We ran r2SCAN on an O atom (bonded to 1 In and 2 Ga; 3.30 Å from the defect) at an O vacancy holding one H (charge +1; as H on metal; the missing O was bonded to 3 In and 1 Ga; nearest metals In at 2.2 Å, Ga at 2.3 Å, In at 2.3 Å, In at 2.7 Å and Ga at 3.6 Å) in amorphous InGaZnO4 (remark: not checked against measurements; a learned potential made the glass; without the cell's charged background, about 0.2 eV higher per unit of positive charge; with the core hole its sign may differ) and found that its initial-state O 1s binding-energy shift (relative to its element's mean in the defect-free film) is 0.04 eV and its initial-state O 1s binding-energy shift (relative to the same atom without the defect) is -0.05 eV.